First-principles data

[hybrid DFT (HSE06)] Zn-Sn co-doped wurtzite AlN with 12.5% Zn and 12.5% Sn on the cation sites, fully relaxed Al₃₆Zn₆Sn₆N₄₈ supercell, one special quasi-random structure: longitudinal acoustic velocity along c (open circuit) = 9.22 km/s
[DFT (r2SCAN)] wurtzite Al₀.₆₇Sc₀.₃₃N alloyed with Ga at 8.33% of the cation sites, (0001) film, -1% biaxial strain, one Al₂₈Sc₁₆Ga₄N₄₈ SQS (remark: not checked against measurements): longitudinal acoustic velocity along c (open circuit) = 8.74 km/s
[r2SCAN+rVV10] wurtzite GaN with Mg on 4.17% of the cation sites and Ti on 4.17% of the cation sites, stress-free, one quasi-random Ga44Mg2Ti2N48 cell (remark: not checked against measurements): longitudinal acoustic velocity along c (open circuit) = 8.06 km/s
[hybrid DFT (HSE06)] wurtzite GaN alloyed with In at 4.17% of the cation sites, fully relaxed Ga₄₆In₂N₄₈ supercell, one special quasi-random structure (remark: not checked against measurements): longitudinal acoustic velocity along c (open circuit) = 8.03 km/s
[r2SCAN+rVV10] cation-substituted wurtzite AlN with 25 Mg and 25 Hf atoms per 100 cation sites and all dopants in every other cation layer perpendicular to the c axis, unstrained Al₂₄Mg₁₂Hf₁₂N₄₈ supercell: longitudinal acoustic velocity along c (open circuit) = 6.67 km/s
[r2SCAN+rVV10] wurtzite Al0.67Sc0.33N with Y on 8.33% of the cation sites, (0001) film at -2% biaxial strain, one quasi-random Al28Sc16Y4N48 cell (remark: not checked against measurements): longitudinal acoustic velocity along c (open circuit) = 8.64 km/s
[DFT (PBEsol)] wz-GaN with Sc on 25% of all cation sites, added plane by plane to adjacent (0001) layers, unstrained Ga₃₆Sc₁₂N₄₈ supercell (remark: not checked against measurements): longitudinal acoustic velocity along c (open circuit) = 7.63 km/s
[DFT (r2SCAN)] Li-Si co-doped wurtzite AlN with 12.5% Li and 25% Si on the cation sites, fully relaxed Al₃₀Si₁₂Li₆N₄₈ supercell, one special quasi-random structure: longitudinal acoustic velocity along c (open circuit) = 10.90 km/s